We ran r²SCAN ΔSCF on an O atom (neighbours In at 2.07 Å (which has 4 O), Zn at 2.12 Å (4 O), In at 2.14 Å (5 O), In at 2.18 Å (5 O); 2.53 Å from the defect) at an O vacancy holding one H (charge +1; as H on metal; the missing O was bonded to 1 In, 1 Ga and 1 Zn; nearest metals Ga at 1.7 Å, Zn at 2.0 Å, In at 2.3 Å, Ga at 2.8 Å and Ga at 3.3 Å) in underdense amorphous InGaZnO$_4$ of density 5.53 g/cm³ (remark: not checked against measurements; a learned potential made the glass; includes a lasting rearrangement of the glass; without the cell's charged background, about 0.2 eV higher per unit of positive charge) and found that its O 1s core-level shift (CLS) from the mean O binding energy in the pristine film is 0.47 eV.